First-principles data

compound & symmetry & case & theory & remark & result \\
\hline
the gas-phase ligand exchange Ni(tmeda)Cl2 + SiH(CH3)3 → NiH(tmeda)Cl + SiCl(CH3)3 & - & tmeda: tetramethylethylenediamine & r2SCAN-D4//ωB97X-D3(BJ) & not checked against measurements; a ground state's spin is unsure & enthalpy of reaction at 298 K 51.1 kJ mol⁻¹ \\
chlorine-doped cubic SrTiO3 (space group Pm-3m), 4.17% O-site substitution, 2.1×10²¹ cm⁻³ & - & neutral dopants arranged periodically, fixed undoped r2SCAN cell, without spin-orbit interaction & r²SCAN & not checked against measurements; forms that distort the whole host were lower & E(lowest split CBM level, doped) − E_CBM(undoped) 0.010 eV; spectral weight (split conduction band edge, lowest level) 56 %; shift of the second-lowest split CBM level upon doping 0.147 eV; spectral weight of the second-lowest level of the split conduction band edge 33 %; ΔE on doping (3rd-lowest sublevel of the split CB edge) 0.230 eV; spectral weight of the third-lowest CBM-derived level 8 % \\
elementary step HN(CH3)2* → CH3NHCH2* + H* at the Co/Si-terminated (110) surface of CoSi2 & - & - & harmonic transition-state theory on optB88-vdW//rev-vdW-DF2 & the same calculation in rev-vdW-DF2 missed its lab check on barriers & base-10 logarithm of the forward reaction rate constant in s⁻¹ at 200 °C 2.2; base-10 logarithm of the forward reaction rate constant in s⁻¹ at 300 °C 4.0; base-10 logarithm of the forward reaction rate constant in s⁻¹ at 400 °C 5.3; log10 of the backward rate constant in site⁻¹ s⁻¹ at 300 °C and unit coverages 3.4; reactive sticking coefficient at 300 °C (log10) -2.6 \\
MgO (magnesium monoxide) & - & Ti at the Mg position next to the Mg vacancy (Ti_Mg–V_Mg), charge +1, spin 1/2, about Cs symmetry, nucleus: O with 6 Mg at 2.08 to 2.14 Å, 2.94 Å from the atom with the most spin, mean of 2 alike & r2SCAN on HSE06 geometries & HSE06, which gave the structure, may spread the hole too far & ¹⁷O quadrupole coupling constant -0.73 MHz; N↑ − N↓ in the atom's Voronoi cell 0.034 electrons \\
amorphous phase of As2Se3 & - & one N2 molecule & r2SCAN+rVV10 & not checked against measurements; a learned potential made the glass; in some cells one of the path's saddles is unconfirmed, so the barrier may be too low, or a lower path may be missing, or the top is approximate, as no saddle converged, or what the saddle joins is unconfirmed, or the barrier is only a lower bound for its path & energy barrier for permeation from the gas phase to the highest saddle point on the most favourable path through the glass, median across 5 simulation cells 0.95 eV; E_perm incl. ZPE (top of easiest path through the glass vs. free gas, median of 5 cells) 0.99 eV; median diffusion activation energy ED (5 cells, maximum along the most favourable pathway through the glass, measured from the most stable site) 1.01 eV; ZPE-corrected diffusion barrier (highest point on the lowest-barrier path through the glass, relative to the most stable site, median of 5 cells) 1.01 eV \\
rutile tin(IV) oxide & P4_2/mnm & Zn at the Sn position (Zn_Sn), charge 0, spin 1, about C2v symmetry, nucleus: Sn with 6 O at 1.99 to 2.16 Å, 2.16 Å from the atom with the most spin, mean of 2 alike & r2SCAN on HSE06 geometries & a lower, rearranged state exists & N↑ − N↓ in the atom's Voronoi cell -0.007 electrons \\
α-Al2O3(1-102) after hydroxylation, with 4.1 OH/nm² in terminal and 4.1 OH/nm² in bridging positions & - & surface O atom (bonded to 2 H and Al; donating an H bond to Cl; 0.2 Å above the adsorbate-free surface's top heavy atom) beside intact adsorbed HfCl4, adsorbate coverage of 0.82 per nm² & r2SCAN on r2SCAN+rVV10 geometries & a bond of the surface opens & Q_Bader of O (ground state) -1.42 e; final-state Bader charge of O, including the core-hole charge -1.03 e \\
amorphous InGaO_x (In/Ga = 3/1) & - & O atom (bonded to 1 In and 2 Ga; 2.49 Å from the defect) at an O vacancy (charge +2; the missing O was bonded to 2 In and 2 Ga; nearest metals Ga at 2.3 Å, In at 2.3 Å, Ga at 2.4 Å, In at 2.6 Å and Ga at 3.4 Å) & r²SCAN & such values missed their lab check; a learned potential made the glass; includes a lasting rearrangement of the glass; the sign means little, as η is near 1 & electric quadrupole coupling constant C_Q of the O-17 nucleus -4.07 MHz; EFG asymmetry parameter η 0.92 \\
hydroxylated m-HfO2(-111) with 2.3 terminal and 2.3 bridging OH groups per nm² & - & band of the bend of OH bonded to two Hf (the 3rd highest in wavenumber of 3 such; one mode per cell) at the reacting site after the step O-H* + Si2Cl6 → O-Si(SiCl3)Cl2* + HCl (SiCl3 = trichlorosilyl), computational cell 1.3 nm² in area & rev-vdW-DF2 & not checked against measurements; the product may have lower forms; less sure, as it couples to atoms that were held & IR band intensity per simulation cell (electric field along the surface normal) 2.5 km/mol \\
CuCl (110) & - & ligand transfer Cl* + Ga(CH3)3 → CH3* + GaCl(CH3)2, which hands CH3 to a top Cu atom (originally bonded to 3 Cl), periodic surface cell, 1.60 nm² in area & rev-vdW-DF2//r2SCAN+rVV10 & not checked against measurements; other bonds change too; the whole slab distorted, so it may not be the real surface & reaction energy with products still adsorbed, relative to the separated reactants -0.36 eV \\
a shorted capacitor of tetragonal (P4mm) BaTiO3 (001) on SrO-ended SrRuO3(001) and under TiN(001) & - & 17 cation planes thick, ending in TiO2, cubic perovskite SrRuO3 and rock-salt TiN strained to fit the film, abrupt single-domain model, polarized away from the top interface, reached by spontaneous reversal from the opposite polarity & r2SCAN+rVV10 & not checked against measurements; the top electrode is strained by up to 6.1%; sensitive to spin; carriers spilled into the film in r2SCAN+rVV10, so barriers and fields reflect a pinned band edge, not the interface & out-of-plane electric field E_film (negative if opposed to the polarization P) 0.3 MV/cm \\
breaking of the Ge-Si bond in a cluster model of SiGe, Ge(SiH3)(OH)2-SiH3, on reaction with OH⁻ in the aqueous phase & - & no further explicit waters, etchant at 1 mol/L, associative path & DLPNO-CCSD(T)/CBS//B3LYP-D4 plus ωB97M-V/SMD solvation & this method missed its lab check; with so few waters the barrier may be far off; ωB97M-V's barriers for Ge and SiGe are far above those from measured etch rates & ΔG‡(25 °C, largest rise from reactants or any earlier minimum) 61.2 kJ mol⁻¹; base-10 logarithm of the per-bond Eyring rate in s⁻¹ at 25 °C and an etchant concentration of 1 mol L⁻¹ 2.1 \\